Calculated properties

Rb2AmO3 in C2/m by r2SCAN meta-GGA → fully spin-polarised energy range at the top of the valence band 1.53 eV, opposite-spin conduction band edge above the CBM 2.08 eV
Rb₂MnPu₂Se₆ in C2/m by r²SCAN+rVV10 → fully spin-polarised energy range at the top of the valence band 0.78 eV, opposite-spin conduction band edge above the CBM 1.53 eV
Na₄ScU₃N₈ in R3̄m by r2SCAN meta-GGA → fully spin-polarised energy range at the top of the valence band 1.06 eV, opposite-spin conduction band edge above the CBM 0.10 eV
SrF3 in Cmcm by r2SCAN meta-GGA → fully spin-polarised energy range at the top of the valence band 0.15 eV, opposite-spin conduction band edge above the CBM 6.99 eV